Computed values

| Crystal | Case | Theory | Remark | Hf 4f7/2 BE (vs. E_vac, one-point calibration to experiment) [eV] |
|---|---|---|---|---|
| a-HfO2 with OH coverage of 6.7 nm⁻² | surface Hf atom (bonded to 7 O; 3.3 Å below the surface's top heavy atom; one of 2 alike) | PBEsol ΔSCF on r²SCAN+rVV10 geometries | its lab check passed, but had no case like this; one small patch, and a learned potential made the glass; its calibration, in a metal, may not carry over; less sure for a transition metal in a compound | 20.38 |